## Ba₂CaBiO₆ (Fm3̄m, #225)
r2SCAN results
permittivity at 633 nm (ε1): 2.7
permittivity at 633 nm (ε2): 0.06

## Ag2ZnAl2 (C2/c)
r2SCAN results
permittivity at 633 nm (ε1): -12
permittivity at 633 nm (ε2): 39

## Pd₆GaSn (P4/mmm, #123)
r2SCAN results
permittivity at 633 nm (ε1): -6.1
permittivity at 633 nm (ε2): 37

## Hf3Pd2Zn4 (C2/m)
r2SCAN results
permittivity at 633 nm (ε1): -3.1
permittivity at 633 nm (ε2): 23